DFT results

When a lone Ge ad-atom on Ru(10-10) is calculated with transition-state theory on r2SCAN+rVV10 with PBEsol's prefactor (remark: this method missed its lab check on barriers; the slab's magnetism may be an artefact), the rate constant k_hop(25 °C) per path, second easiest direction is 2.4e-08 s⁻¹, the rate constant k_hop(100 °C) per path, second easiest direction is 0.00026 s⁻¹, the rate constant k_hop(250 °C) per path, second easiest direction is 10 s⁻¹ and the rate constant k_hop(400 °C) per path, second easiest direction is 3500 s⁻¹.